{"compound": "AlAsO4", "space_group": "I4_1md", "method": "DFT-PBE", "m_e* [mₑ]": 0.30}
{"compound": "Cr4TaN5", "space_group": "P-6m2", "method": "DFT-r2SCAN", "m_e* [mₑ]": 1.39}
{"compound": "PbSb2O6-type CaSb2O6", "space_group": "P-31m", "method": "r²SCAN+rVV10", "m_e* [mₑ]": 0.42}
{"compound": "chalcopyrite AgAlSe2", "method": "DFT-r2SCAN", "m_e* [mₑ]": 0.17}
{"compound": "CuTe2Br", "space_group": "P2_1/c", "method": "DFT-r2SCAN", "m_e* [mₑ]": 1.01}
{"compound": "AgMgScCl6", "space_group": "P312", "method": "r²SCAN+rVV10", "m_e* [mₑ]": 7.62}
{"compound": "ordered inverse spinel Zn2SnO4", "space_group": "P4_122", "system": "carriers: electrons", "method": "HSE06 with spin-orbit coupling where it matters", "m_e* [mₑ]": 0.27, "experiment": "Zn2SnO4 (Fd-3m): electron mass 0.23 m_e"}
{"compound": "Sn(SCN)2", "space_group": "P-1", "method": "r²SCAN+rVV10", "m_e* [mₑ]": 1.45}
{"compound": "Ga3AsS3", "space_group": "Pc", "method": "DFT-r2SCAN", "m_e* [mₑ]": 0.18}
{"compound": "γ-TeO2", "space_group": "P212121", "method": "DFT-r2SCAN", "m_e* [mₑ]": 0.79}
{"compound": "AlAsSe3", "space_group": "Cmc21", "method": "r²SCAN+rVV10", "m_e* [mₑ]": 0.40}
{"compound": "CoTeCl", "space_group": "C2/m", "method": "r²SCAN+rVV10", "m_e* [mₑ]": 0.84}